With DFT (r2SCAN), we obtain for a neutral missing oxygen atom (site 1 of 2) in NiCr2TiO6 (nickel chromium titanium oxide) (space group R3) (40 atoms/cell) a net spin magnetic moment per cell of 16 μB and a highest spin magnetic moment among all atomic sites of 2.682 μB.
With HSEsol, we obtain for a selenium substitutional on bromine in ordered Hf0.5Ti0.5Br3 (space group P-31m) (5.56% Se doping) a net spin magnetic moment per cell of 3 μB and a highest spin magnetic moment among all atomic sites of 1.505 μB.
With DFT (r2SCAN), we obtain for a neutral vanadium-on-tungsten antisite defect in VNbW2O10 (vanadium niobium tungsten oxide) (space group P4mm) (28 atoms/cell) a net spin magnetic moment per cell of 1.099 μB and a highest spin magnetic moment among all atomic sites of 0.672 μB.
With DFT (LDA), we obtain for a cesium substitutional on barium in orthorhombic perovskite barium titanium oxide (substitution level 1/8) (remark: doubtful) a net spin magnetic moment per cell of 0.332 μB and a highest spin magnetic moment among all atomic sites of 0.021 μB.
With DFT (r2SCAN), we obtain for a rhenium substitutional on tin in LN-type zinc tin trioxide (substitution level 1/8) a net spin magnetic moment per cell of 3 μB.
With DFT (LDA), we obtain for a neutral Hg vacancy (site 1 of 3) in Hg4Se3Te (space group Pmn21) (32-atom cell) (remark: doubtful: the moment doesn't fit the electron count, so bands are partly filled on this k-mesh) a net spin magnetic moment per cell of 0.664 μB and a highest spin magnetic moment among all atomic sites of 0.093 μB.
Calculations on a cerium substitutional on lanthanum in monazite-type lanthanum orthovanadate (substitution level 1/4) with rMS-RPBEl yield a net spin magnetic moment per cell of 1 μB and a highest spin magnetic moment among all atomic sites of 0.897 μB.
Calculations on a neutral native silicon interstitial in tugtupite (Na4BeAlSi4O12Cl) (46 atoms/cell) with r2SCAN+D3(BJ) yield a net spin magnetic moment per cell of 2 μB and a highest spin magnetic moment among all atomic sites of 0.418 μB.
With SOGGA, we obtain for a neutral missing oxygen atom in lithium manganese dioxide (space group Fddd) (32 atoms/cell) a net spin magnetic moment per cell of 0.000 μB and a highest spin magnetic moment among all atomic sites of 3.924 μB.
Calculations on a germanium substitutional on boron in Ca3BSbO3 (space group P6_3/mmc) (substitution level 1/6) with PBEsol+D3(BJ) yield a net spin magnetic moment per cell of 1.002 μB and a highest spin magnetic moment among all atomic sites of 0.196 μB.
With DFT (r2SCAN), we obtain for Ir substituting for Ta in B-Ta2O5 (space group C2/c) (12.5% Ir) a net spin magnetic moment per cell of 2 μB and a highest spin magnetic moment among all atomic sites of 0.892 μB.
With r2SCAN+rVV10, we obtain for a carbon substitutional on oxygen (site 3 of 4) in NbVO5 (niobium vanadium oxide) (space group Pnma) (substitution level 1/20) a net spin magnetic moment per cell of 2 μB and a highest spin magnetic moment among all atomic sites of 0.880 μB.